DFT-PBEsol predicts that Hf3 Pd2 Zr1 (P4mm) has an atomic volume of 19.0 Å³ per atom. DFT (r2SCAN) predicts that Ga2 Pb1 Si1 V8 (I4/mmm) has an atomic volume of 14.2 Å³ per atom. PET-OMat-S (machine-learned potential) gives CoNi2Cu (R-3m) an atomic volume of 11.0 Å³ per atom. PET-OMat-S (machine-learned potential) predicts that Fe2 Mn1 N1 Zn1 (P4/mmm) has an atomic volume of 10.9 Å³ per atom. DFT-PBEsol gives Au5 Ca1 Ga2 (Immm) an atomic volume of 18.9 Å³ per atom. hybrid DFT (HSE06) gives Au4 In4 Se1 Te7 (Cm) an atomic volume of 34.8 Å³ per atom. PET-MAD-S 1.6+D3(BJ) (machine-learned potential) gives BaCdPBr (R3m) an atomic volume of 29.9 Å³ per atom. DFT (r2SCAN) predicts that Ru4 V5 W1 (P4/mmm) has an atomic volume of 13.6 Å³ per atom. hybrid DFT (HSE06) gives Al4 As1 P2 Sb1 (P3m1) an atomic volume of 23.1 Å³ per atom. SevenNet-l3i5 (machine-learned potential) gives Mo6 P4 Zr1 (P-6m2) an atomic volume of 15.1 Å³ per atom. DFT-PBEsol predicts that F1 La1 O3 Se1 (P21/m) has an atomic volume of 19.1 Å³ per atom. DFT (r2SCAN) predicts that LiDySe2 (R-3m) has an atomic volume of 23.1 Å³ per atom.